DFT results

zirconium silicate [Cmmm, orthorhombic]; LDA; calculated bandgap energy: 1.32 eV [measured: ZrSiO4 (phase not stated): band gap 6.5 eV]